Compound & Space group & Case & Method & Remark & Result & experiment \\
\hline
HgHfCl$_{6}$ & R$\bar{3}$, no. 148 & uniaxial strain ∥ [0001]: +4.5%, transverse dimensions constant & HISS & - & calculated smallest direct gap 3.882 eV & - \\
LiCa$_{2}$NTe & P4/mmm, no. 123 & - & HSE12 & - & volume 20 Å³ per atom & - \\
In3Ga3SbAs5 & Pmm2 & - & PET-OMAD-S (machine-learned potential) & - & formation energy -0.2 eV per atom & - \\
ZrAuZn$_{4}$ & P6/mmm, no. 191 & - & GGA-PBEsol & - & lowest optical phonon at the zone centre (negative if imaginary) 67.65 cm⁻¹ & - \\
tantalum monoboride & Cmcm, no. 63 & - & r2SCAN+D3(BJ) & - & calculated band gap 0.0 eV & band gap = 0 eV (a metal, no gap) \\
KNa2Au3SbP & R3m & - & PET-OMAD-S (machine-learned potential) & - & volume 24 Å³ per atom & - \\
MgBiS2I & C2/m & - & PET-MAD-S 1.6 (machine-learned potential) & - & volume 26 Å³ per atom & - \\
Ti$_{6}$Mn$_{4}$CoPd & I4/mmm, no. 139 & - & r²SCAN & - & density of states within about 0.4 eV of the Fermi level 0.729 states/eV per atom & - \\
BaAu$_{2}$SnTe$_{4}$ & I222, no. 23 & - & GGA-PBEsol & - & volume 33 Å³ per atom & - \\
TiMo$_{5}$RuAg & Pmm2, no. 25 & - & rev-vdW-DF2 & - & density of states within about 0.2 eV of the Fermi level 0.945 states/eV per atom & - \\
cesium iodate & R3m, no. 160 & at the lattice parameters of RbIO$_{3}$ & PET-OMAD-S (machine-learned potential) & without LO-TO splitting & highest zone-center phonon 661 cm⁻¹ & - \\
gamma-InSe & R3m & at 1.5 GPa & r2SCAN+D3(BJ) & - & change in volume -4.772 % & - \\
Al1 Bi3 In4 Sb2 & C2, no. 5 & - & r²SCAN & - & formation energy -0.1 eV per atom & - \\
Sn$_{7}$Ge$_{3}$PbSi & P3m1, no. 156 & at 4.5 GPa & vdW-DF3-opt2 & - & volume 29 Å³ per atom & - \\
TaAu & P4/nmm & on the lattice of TaPt & GGA-PBEsol & - & lowest optical phonon at the zone centre (negative if imaginary) 105.4 cm⁻¹ & - \\
Li$_{7}$TaO$_{6}$ & R3, no. 146 & (0001) in-plane biaxial strain of +1.2% & r²SCAN & - & static dielectric constant 13 & - \\